[r²SCAN] Ti4TaIr (C2/m) (remark: metallic, and in good metals electrons carry most of the heat): ratio of bulk modulus to shear modulus = 2.45, longitudinal speed of sound = 5.13 km/s, transverse speed of sound = 2.64 km/s, average elastic wave velocity vm = 2.95 km/s, characteristic Debye temperature Θ = 347 K, theoretical minimum κL = 0.90 W m-1 K-1
[r²SCAN] sulvanite Cu3NbS4 (P-43m): ratio of bulk modulus to shear modulus = 1.56, longitudinal speed of sound = 4.39 km/s, transverse speed of sound = 2.58 km/s, average elastic wave velocity vm = 2.86 km/s, characteristic Debye temperature Θ = 310 K, theoretical minimum κL = 0.71 W m-1 K-1
[r²SCAN] ZrTiO4 (P21212): ratio of bulk modulus to shear modulus = 2.55, longitudinal speed of sound = 8.01 km/s, transverse speed of sound = 4.06 km/s, average elastic wave velocity vm = 4.56 km/s, characteristic Debye temperature Θ = 603 K, theoretical minimum κL = 1.8 W m-1 K-1
[r2SCAN+rVV10] ordered Sn0.75Ge0.25Te (P4/mmm) (remark: metallic, and in good metals electrons carry most of the heat): ratio of bulk modulus to shear modulus = 1.42, longitudinal speed of sound = 3.82 km/s, transverse speed of sound = 2.30 km/s, average elastic wave velocity vm = 2.55 km/s, characteristic Debye temperature Θ = 243 K, theoretical minimum κL = 0.48 W m-1 K-1
[r2SCAN+U] Sr3CoTa2O9 (P-3m1): ratio of bulk modulus to shear modulus = 2.07, longitudinal speed of sound = 6.09 km/s, transverse speed of sound = 3.30 km/s, average elastic wave velocity vm = 3.69 km/s, characteristic Debye temperature Θ = 468 K, theoretical minimum κL = 1.3 W m-1 K-1
[r²SCAN] Ti3Co4Ge2Si2 (Immm) (remark: metallic, and in good metals electrons carry most of the heat): ratio of bulk modulus to shear modulus = 1.67, longitudinal speed of sound = 6.82 km/s, transverse speed of sound = 3.94 km/s, average elastic wave velocity vm = 4.37 km/s, characteristic Debye temperature Θ = 552 K, theoretical minimum κL = 1.5 W m-1 K-1
[r²SCAN] Cu2SiSe3 (Cmc21): ratio of bulk modulus to shear modulus = 2.26, longitudinal speed of sound = 4.66 km/s, transverse speed of sound = 2.46 km/s, average elastic wave velocity vm = 2.75 km/s, characteristic Debye temperature Θ = 298 K, theoretical minimum κL = 0.71 W m-1 K-1
[r2SCAN+rVV10] La4N3 (R-3m) (remark: metallic, and in good metals electrons carry most of the heat): ratio of bulk modulus to shear modulus = 3.00, longitudinal speed of sound = 4.02 km/s, transverse speed of sound = 1.93 km/s, average elastic wave velocity vm = 2.17 km/s, characteristic Debye temperature Θ = 231 K, theoretical minimum κL = 0.56 W m-1 K-1
[r²SCAN] Y4Al4O11 (Pm): ratio of bulk modulus to shear modulus = 1.64, longitudinal speed of sound = 8.08 km/s, transverse speed of sound = 4.69 km/s, average elastic wave velocity vm = 5.20 km/s, characteristic Debye temperature Θ = 704 K, theoretical minimum κL = 2.0 W m-1 K-1
[r²SCAN] ordered Mg0.75Zn0.25O (Cm): ratio of bulk modulus to shear modulus = 2.71, longitudinal speed of sound = 7.37 km/s, transverse speed of sound = 3.66 km/s, average elastic wave velocity vm = 4.11 km/s, characteristic Debye temperature Θ = 538 K, theoretical minimum κL = 1.6 W m-1 K-1
[r²SCAN] PuGe2 (I41/amd) (remark: metallic, and in good metals electrons carry most of the heat): ratio of bulk modulus to shear modulus = 2.17, longitudinal speed of sound = 3.31 km/s, transverse speed of sound = 1.77 km/s, average elastic wave velocity vm = 1.98 km/s, characteristic Debye temperature Θ = 210 K, theoretical minimum κL = 0.49 W m-1 K-1
[r²SCAN] Nb2V3Ni (P63/mmc) (remark: metallic, and in good metals electrons carry most of the heat): ratio of bulk modulus to shear modulus = 2.63, longitudinal speed of sound = 6.34 km/s, transverse speed of sound = 3.18 km/s, average elastic wave velocity vm = 3.57 km/s, characteristic Debye temperature Θ = 436 K, theoretical minimum κL = 1.2 W m-1 K-1